Simulation summary

At the r²SCAN+rVV10 level, the reaction Mo(C6H6)2 → Mo(C6H6)* + C6H6 on non-crystalline HfO2 with 6.7 surface OH groups per square nanometer (1.19 nm² surface unit cell) (remark: one patch of a glass that a learned potential made) shows a length of the new Mo-O bond in the product of 2.17 Å. According to HISS, the complex formed by a Si vacancy and a C substitutional (VSi–CSi) in diamond cubic silicon (Fd-3m) (μ_tot(q = 0) = 0 μB, μ_tot(q = -1) = 1 μB) (remark: the spin is unsure; may be a broken-symmetry spin state; such values missed their lab check) has a vertical luminescence energy for conduction-band electron capture, initial defect charge 0 of 0.41 eV, an optical ionization energy (vertical) for electron detrapping from charge -1 of 0.73 eV, a vertical PL energy, valence band hole captured by the defect at q = -1 of 0.70 eV and a vertical photoionisation energy for hole release from charge state 0 of 1.01 eV.